{"compound": "Al1 F7 Zr1", "space_group": "Imma", "method": "GGA-PBE", "energy of formation [eV/atom]": -3.6}
{"compound": "Al1 F6 In1 Mg1", "space_group": "Imma", "system": "ISPIN = 1", "method": "r²SCAN", "energy of formation [eV/atom]": -3.4}